Calculated properties

a-InGaZnO4 (low density, 5.53 g/cc), O atom (neighbours Ga at 1.81 Å (which has 5 O), Zn at 1.92 Å (4 O), Zn at 1.93 Å (4 O); 3.36 Å from the defect) at an O vacancy (charge 0; the missing O was bonded to 2 In and 1 Ga; nearest metals Ga at 1.2 Å, In at 1.8 Å, In at 2.6 Å, Ga at 3.3 Å and Zn at 3.6 Å) / HSE06 ΔSCF on r²SCAN geometries (remark: not checked against measurements; a learned potential made the glass) / core-level O 1s binding-energy shift (relative to its element's mean in the defect-free film): -1.20 eV
amorphous 1:2:1 indium-gallium-zinc oxide, O atom (bonded to 1 In and 2 Ga; to 1 In and 3 Ga without the defect; 3.13 Å from the defect) at interstitial H (charge +1; as a hydroxyl; nearest metals In at 2.7 Å, Ga at 2.9 Å, In at 2.9 Å, Ga at 3.2 Å and Ga at 3.3 Å) / HSE06 on r²SCAN geometries (remark: such values missed their lab check; a learned potential made the glass; includes a lasting rearrangement of the glass) / quadrupole coupling C_Q of ¹⁷O: 5.31 MHz
cubic Ir (space group Fm-3m), point defect B_i, under 1 bar each of B2H6 and H2, if no compound forms / PBEsol on rescaled r²SCAN geometries (remark: the same calculation in r2SCAN missed its lab check on heats of solution) / log10 of the solubility in B atoms per host atom (100 °C): -7.7 / log10 of the solubility in B atoms per host atom (400 °C): -2.1
gaseous Si(CH2)(CH3)2(N(CH3)2) / ωB97X-D3(BJ) / dipole moment: 0.34 D